## Ti6ZnN4 (Cmcm), beryllium in an interstitial position
r2SCAN meta-GGA results
Be–host binding energy for a single guest atom: -3.02 eV
volume change on inserting one Be atom: 8.6 Å³
change in the cell's net magnetic moment due to a single beryllium interstitial: 0.00 μB

## Pd9Ca2As3 (C2/c), beryllium in an interstitial position
r2SCAN meta-GGA results
Be–host binding energy for a single guest atom: 0.16 eV
volume change on inserting one Be atom: 12.0 Å³
change in the cell's net magnetic moment due to a single beryllium interstitial: 0.00 μB